Calculated properties

We ran PBEsol on r2SCAN+rVV10 geometries on a substrate-free HfO$_{2}$ film with a thickness of 8 cation layers, cut parallel to the (101) plane of the polar Pca21 crystal (c as the polar axis, uptake of 3 HF per surface in a 36 Å² cell) (remark: not checked against measurements; includes the effect of the field from its faces' net charge; it may have no barrier to the lower form; only metastable) and found that its slab energy in excess of the bulk crystal and free HF at 0 K, divided by the total area of both surfaces is -0.481 J/m2, its energy with respect to the bulk monoclinic (P21/c) phase and isolated HF at 0 K is -76.5 meV per cation and its mean HF uptake energy per molecule, relative to the adsorbate-free film (negative if downhill) is -1.856 eV. When AlCl3 on hydroxylated α-Al2O3(1-102) (4.1 terminal OH, 4.1 bridging OH per nm²) (undissociated, 0.82 molecules/nm²) is calculated with RPBE-D3//r2SCAN+rVV10 (remark: not checked against measurements; partly dissociated, with a bond stretched by over 18%; a bond of the surface opens), the ΔE$_{ads}$ relative to ½ Al$_{2}$Cl$_{6}$(g) is -2.26 eV. When S on Si's site next to a vacancy of Si in diamond cubic Si (Fd-3m) (net spin 1 μB at charge +1 and 0 μB at charge 0) is calculated with HSE06 (remark: the spin is unsure; other motions may carry the capture; the carrier moves to other atoms on the way, and a lower barrier may exist; such barriers missed their lab check, and real ones can be far lower), the Marcus activation energy for hole capture by the defect in charge state 0 is 0.07 eV. We ran r2SCAN+rVV10 on the ligand transfer F* + HCl → Cl* + HF, which hands Cl to a top Si atom (originally bonded to 3 N and 1 F) on β-Si3N4(0001) with 6.0 F and 6.0 NH per nm² (1.50 nm² cell) and found that its equilibrium length of the newly formed Cl-Si bond in the optimized product structure is 2.07 Å. When a stack of α-In2Se3-type Ga2Se3 (fourfold side down), α-In2Se3-type Ga2Se3 (fourfold side up) and α-In2Se3-type Ga2Se3 (fourfold side up) (bottom to top) in AbBcA BaCcB CbAaC stacking (atomic planes listed from the bottom, A/B/C for anions and a/b/c for cations) is calculated with optB86b-vdW (remark: not checked against measurements; rough, as the gap is nearly or fully closed), the interplanar spacing across the van der Waals gap between layers 1 and 2 from the bottom is 3.091 Å and the interplanar spacing across the van der Waals gap between layers 2 and 3 from the bottom is 3.204 Å. When w-ZnO with 2.08% Se on the anion sublattice (variable-cell relaxation to zero stress, Zn$_{48}$O$_{47}$Se supercell, single-domain state) is calculated with HSE06 (remark: not checked against measurements), the 33 component of the piezoelectric stress tensor e is 1.15 C/m2, the 31 component of the piezoelectric stress tensor e is -0.55 C/m2, the 15 component of the piezoelectric stress tensor e is -0.43 C/m2 and the piezoelectric stress constant e$_{31}$,f of a clamped thin film is -1.09 C/m2. When Ni(CO)$_{4}$ on unpassivated, bare Cu(111) (adsorbed as the whole molecule, 1.14 per square nanometre) is calculated with rev-vdW-DF2 (remark: the same calculation in r2SCAN+rVV10 missed its lab check), the adsorption energy E$_{ads}$ (negative = exothermic) is -0.75 eV. We ran optB88-vdW//rev-vdW-DF2 on Ru(Me-amd)2(CO)2 adsorbed on Ru(10-11) (Me-amd: N,N'-dimethylacetamidinate) (remark: the same calculation in rev-vdW-DF2 missed its lab check; some starts fell apart, so it may be short-lived) and found that its E$_{ads}$ (negative if bound) is -5.21 eV and its formation energy relative to Ru(s), CH$_{4}$(g), NH$_{3}$(g), H$_{2}$O(g) and H$_{2}$(g) is 7.47 eV. We ran HSE06 on Li2PtIn (F-43m) (r2SCAN structure) and found that its ρ₀ × λ, isotropic constant electron mean free path is 9.33 ×10⁻¹⁶ Ω m². We ran HSE06 + Boltzmann transport with a constant mean free path on A15 Mo$_{3}$Si (geometry optimized at the r²SCAN level) (remark: the same calculation in r2SCAN missed its lab check; the mean Hall coefficient's sign depends on the scattering that is assumed) and found that its weak-field ordinary Hall coefficient at 295 K is -0.556 ×10⁻¹⁰ m³/C. We ran r2SCAN+rVV10//rev-vdW-DF2 on the surface dissociation step Al(CH$_{3}$)$_{2}$Cl$_{2}$* + * → Al(CH$_{3}$)$_{2}$Cl* + Cl* on Al/Ni-terminated NiAl(110) (remark: this method puts whole depositions too far uphill) and found that its surface reaction energy ΔE, each adsorbate in its own cell is -0.21 eV. We ran PBEsol on perovskite SrTiO$_{3}$ with 4 Sr replaced by Ca in a supercell of 8 formula units (one quasi-random cell, (001) film clamped to the lattice of LaNiO3, space group Pm, pseudocubic axes a ≤ b, single domain at 0 K and fixed strain) (remark: the same calculation in r2SCAN+rVV10 missed its lab check; the perovskite cell's tilts and polarity may come from its cation order; for one orientation of the dopants; the cell is polar, so this may be a frozen ferroelectric's response; omits the quantum motion that keeps real SrTiO3 non-polar) and found that its isotropic average of the static dielectric tensor is 91.3, its through-thickness static relative permittivity is 44.2, its static ε$_{r}$ (E ∥ a) is 101, its total (electronic + ionic) dielectric constant along b is 129 and its static dielectric constant along c is 44.2. When the reaction CCCHCHCCHO* + O* → CCCHCHCCO* + OH* on Mo(111) is calculated with rev-vdW-DF2, the length of the breaking C-H bond in the transition state is 1.53 Å, the H–O distance in the transition state, forming bond is 1.34 Å, the magnitude of the TS imaginary frequency with the slab atoms held fixed is 1582 cm-1, the net charge on the adsorbate at the saddle point (Bader partitioning) is -3.91 e and the ZPE correction to the forward barrier is -0.17 eV. We ran r2SCAN with semicore states on a Ga atom (bonded to 4 O at 1.84 to 1.91 Å) in amorphous InGaZnO4 (cooled at 270 K/ps) (defect-free, quenched sample 2) (remark: such values missed their lab check; a learned potential made the glass; the sign means little, as η is near 1) and found that its C_Q (e²qQ/h) of ⁷¹Ga is -19.6 MHz. We ran r2SCAN+rVV10 on the etch step (*NH)(*O)2SiF + HF(g) + NH3(g) → (*NH)(*O)SiF2 + *OH + NH3(g) (HF breaking the Si-O back bond, with NH3 as the proton's relay; NH in place of one of the site's O neighbours) on OH-terminated SiO$_{2}$(101) (α-cristobalite, single silanols, 4.9 OH nm⁻²) (1.63 nm² surface cell) (remark: the saddle may be that of another motion) and found that its ΔZPE (separated reactants → TS) is 0.17 eV. We ran r2SCAN on HSE06 geometries on Ga incorporated on the Hf sublattice in HfZrO$_{4}$ (hafnium zirconium oxide) (Pc) (polar orthorhombic phase, Hf and Zr in alternate (001) planes, charge -2, spin 1/2, about C1 symmetry, nucleus: Ga with 3 O at 1.96 to 2.12 Å, part of the defect and with the most spin) (remark: this charge is never the stable one) and found that its ⁶⁹Ga quadrupolar coupling constant C$_{Q}$ is 18.9 MHz and its site spin magnetisation (Voronoi-cell integration) is 0.479 electrons. We ran r2SCAN on a Zn atom (bonded to 4 O; to 5 O without the defect; 2.94 Å from the defect) at interstitial H (charge -1; as H on metal; nearest metals Ga at 1.6 Å, Ga at 2.1 Å, Zn at 2.9 Å, Ga at 3.2 Å and Ga at 3.2 Å) in a-InGaZnO (In:Ga:Zn = 2:1:2) (remark: such values missed their lab check; a learned potential made the glass; usually not the lowest form at this charge) and found that its electric quadrupole interaction constant C_Q(⁶⁷Zn) is 14.2 MHz and its electric-field-gradient (EFG) asymmetry η is 0.78. We ran r2SCAN on the hcp Ru(0001) / 7.3 C atoms per nm² / CsCl-type NiAl(110) junction (from bottom to top, 13:7 cell coincidence, strain no more than 1.1%, close-packed rows aligned) (remark: this method missed its lab check; an idealized interface; the parted faces rebuild; a lower structure may exist) and found that its W$_{sep}$ at the weakest cut is 3.49 J/m2. When the gas-phase reaction ScF3 + NH3 → ScF2(NH2) + HF is calculated with CCSD(T)//PBE0-D3(BJ) (remark: not checked against measurements), the reaction enthalpy at 298 K is 110.3 kJ/mol. When Ar at an interstitial site in ZrO$_{2}$ (zirconium oxide) (P4$_{2}$/nmc) is calculated with DD-RSH-CAM (remark: a lower state may be missing; the carriers may be the host's own; this method missed its lab check on levels), the zero-phonon line (ZPL) for hole capture at q = -1 is 6.03 eV, the lattice reorganization energy λ (h⁺ capture, initial q = -1) is 0.46 eV, the mean phonon energy E$_{ph}$ for capture of a hole by the -1 charge state is 78 meV, the lower-bound estimate of the Huang–Rhys parameter S for hole trapping in charge state -1 is 5.9, the classical hole capture barrier (q = -1) is 16.83 eV and the free-to-bound emission peak (radiative hole capture, initial q = -1) is 5.57 eV. We ran r2SCAN+rVV10 with HSE06 band edges on Si at an interstitial site in h-BN (P6$_{3}$/mmc) (growth conditions chosen to minimise the dopant's formation energy, Si chemical potential 0 eV referenced to the element) (remark: a lower state may be missing; an unsure finite-size correction; not checked against measurements) and found that its E$_{f}$(q = +4, E$_{F}$ = E$_{VBM}$) is 2.39 eV, its E$_{f}$(q = +3, E$_{F}$ = E$_{VBM}$) is 2.26 eV, its E$_{f}$(q = +2, E$_{F}$ = E$_{VBM}$) is 1.62 eV, its E$_{f}$(q = -3, E$_{F}$ = E$_{VBM}$) is 20.78 eV and its E$_{f}$(q = -4, E$_{F}$ = E$_{VBM}$) is 27.00 eV. We ran r2SCAN on a free-standing (111) nanofilm (thickness 0.62 nm) of NiSi$_{2}$ (nickel silicide) (Fm$\bar{3}$m) (6-atomic-layer slab, Si-terminated on both sides, unrelaxed spacing of 0.78 Å to the subsurface Ni layer, ordered Cl adlayer of 8 atoms/nm² on the top surface) (remark: this method missed its lab check on elements' work functions) and found that its mean work function φ (upper and lower surfaces) is 5.65 eV. When an isolated pair of neutral Be and Xe atoms (lowest electronic state found, spin-unrestricted) is calculated with scalar-relativistic PBE0 (remark: unlike r2SCAN's), the excess of α over β electrons at an interatomic distance of 0.45 Å is 0.00, the excess of α over β electrons at an interatomic distance of 1.1 Å is 0.00 and the excess of α over β electrons at an interatomic distance of 1.6 Å is 0.00. When (Ca, Hf) co-doped layered hexagonal GaN with 25% Ca and 25% Hf on the cation sites, layers held flat (fully relaxed, single Ga$_{24}$Ca$_{12}$Hf$_{12}$N$_{48}$ SQS) is calculated with PBEsol (remark: not checked against measurements), the total energy difference with respect to the wurtzite phase is 112.6 meV per formula unit.